Calculated properties

crystal & space group & case & method & remark & result \\
\hline
RuNi$_{2}$Cu$_{2}$ (10$\bar{1}$1) & R$\bar{3}$m, no. 166 & 4.4 Å thick layer & rev-vdW-DF2 & - & work function 4.8 eV \\
NbFeCo$_{4}$ & F$\bar{4}$3m, no. 216 & neutral point defect Fe$_{\mathrm{Nb}}$, periodic cell with 24 atoms & PBEsol+DMFT & - & largest lasting moment of a d shell in the paramagnet 2.548 μB; largest instantaneous moment of a d shell 2.773 μB \\
ZrAuGa (11$\bar{2}$0) & P6$_{3}$mc, no. 186 & 8.7 Å thick layer & optPBE-vdW & - & density of states within about 0.2 eV of the Fermi level 0.830 states/eV per atom \\
MgSnC$_{2}$O$_{6}$ & R$\bar{3}$, no. 148 & point defect Ga$_{\mathrm{C}}$, substitution level 1/14 & r²SCAN & - & lattice constant a 4.909 Å; lattice constant c 16.58 Å; mean distance from the doped site to its 3 nearest neighbours 1.885 Å; change in volume per atom 1.155 % \\
Au$_{4}$Ag$_{5}$In (100) & C2/m, no. 12 & 21.7 Å thick layer & r2SCAN+D3(BJ)-ATM & doubtful & density of states within about 0.2 eV of the Fermi level 0.239 states/eV per atom \\
Ag$_{4}$In & R$\bar{3}$m, no. 166 & - & LDA & doubtful & density of states within about 0.2 eV of the Fermi level 0.317 states/eV per atom \\
SrMg$_{6}$Ga$_{2}$ & P4/mmm, no. 123 & - & r2SCAN+rVV10 & - & density of states within about 0.4 eV of the Fermi level 0.367 states/eV per atom \\
NaNiO$_{2}$ (sodium nickel oxide) & Pmmn, no. 59 & (100) slab, 8.4 Å thick layer & MS-B86bl & - & work function 3.9 eV \\
CaPdAs$_{2}$ & P2$_{1}$/m, no. 11 & point defect P$_{\mathrm{As}}$ (4-fold site), substitution level 1/16 & PBEsol & - & density of states within about 0.4 eV of the Fermi level 0.340 states/eV per atom \\
ordered Mg$_{0.2}$Cd$_{0.8}$S$_{0.6}$Se$_{0.4}$ & Cm, no. 8 & point defect Mn$_{\mathrm{Cd}}$ (next to 4 Se), substitution level 1/12 & PBEsol & - & substitution energy 0.6 eV \\
TiV$_{4}$Cr (010) & C2/m, no. 12 & 6.2 Å thick layer & r2SCAN+rVV10 & - & theoretical band gap 0.0 eV \\
KNaPH (11$\bar{2}$0) & P3m1, no. 156 & 14.9 Å thick layer & r²SCAN & - & electron affinity 1.6 eV \\
Ga$_{6}$P$_{3}$As$_{2}$Sb & Cm, no. 8 & point defect Sn$_{\mathrm{As}}$ (site 2 of 2), substitution level 1/6 & r²SCAN & - & theoretical widest gap near the Fermi level 0.304 eV; theoretical gap between filled and empty levels 0.000 eV \\
defect chalcopyrite mercury thiogallate & - & neutral point defect S$_{\mathrm{i}}$, 35-atom supercell, referenced to the pure elements & PBEsol+D3(BJ) & doubtful: it includes the strain energy of another functional's geometry & formation energy 1.1 eV \\
ordered WGe$_{0.5}$Si$_{1.5}$ & P2$_{1}$/m, no. 11 & - & PBEsol & - & elastic Debye temperature 574.1 K \\
CmCdO$_{2}$ & P4/mmm, no. 123 & - & HSEsol & doubtful & theoretical band gap 0.0 eV \\
CoSBr & C2/m & - & LDA & - & volume 18 Å³ per atom \\
Ti$_{3}$WGeSi$_{7}$ & P2, no. 3 & - & HISS & - & density of states within about 0.4 eV of the Fermi level 0.217 states/eV per atom \\
CoCuSn$_{4}$ (101) & P4/mmm, no. 123 & 3.6 Å thick layer & r²SCAN & - & magnetic moment 0.4 μB per atom \\
ordered Hf$_{0.5}$Ti$_{0.5}$C (100) & Pmmn, no. 59 & 9.5 Å thick layer & BLYP & - & theoretical band gap 0.0 eV \\
WC-type ZrSe & - & neutral point defect H$_{\mathrm{i}}$, Se-rich limit, 54-atom supercell & r2SCAN+rVV10 & - & formation energy -0.3 eV \\
Zr2InN & R-3m & (11-20) surface, 6.5 Å film & HSE06 & doubtful: it includes the strain energy of another functional's geometry & surface energy 1.7 J/m² \\
Nb5Ir4Zn & P4/mmm & neutral Nb vacancy (site 1 of 3), 40-atom cell & PBEsol & - & density of states within about 0.4 eV of the Fermi level 0.746 states/eV per atom \\
Ca$_{2}$Pt$_{7}$GaP$_{3}$ & I$\bar{4}$m2, no. 119 & neutral point defect Ga$_{\mathrm{Pt}}$ (site 1 of 4), 26-atom supercell, referenced to the pure elements & r2SCAN+D3(BJ)-ATM & - & formation energy 1.0 eV \\